- VRh3 (Pm-3m), Ti substituting for V, 1 in 8: PET-OMAD-S (machine-learned potential) substitution energy E_sub -1.06 eV
- TaNbVC₂ (R3m), P_C defect (next to 3 Ta and 3 V), 1 of 14 replaced: PBEsol substitution energy E_sub 1.53 eV